Computed values

monoclinic C₁₈H₁₂Cl₄ in P2₁/c, No. 14 by r2SCAN+rVV10 -> E_f -0.02 eV per atom